Computed values

optB88-vdW//rev-vdW-DF2 predicts that the bond-breaking step CH3CH2OH* → CH2CH2OH* + H* on iodine-precovered molybdenum (110), 5.3 I nm⁻² (lateral cell area: 1.12 nm²) (remark: the same calculation in rev-vdW-DF2 missed its lab check on clean surfaces' barriers; the barrier may be too high, as the path starts above the reactants' lowest state) has an E_a of the reverse step, with the products adsorbed apart as the reference of 0.99 eV, an apparent activation barrier, referenced to the gas-phase reactant of 0.39 eV and a transition-state energy relative to that on the clean surface, both referenced to the gas phase of 0.64 eV.

r²SCAN+rVV10//rev-vdW-DF2 predicts that the H2* → 2H* step on Ru(0001) precovered with methylcyclopentadienyl (MeCp) at 2.5 per nm² (lateral cell area: 1.59 nm²) (remark: the same calculation in rev-vdW-DF2 missed its lab check on clean surfaces' barriers) has an E_a of the reverse step, with the products adsorbed apart as the reference of 0.87 eV and an apparent activation barrier, referenced to the gas-phase reactant of -0.53 eV.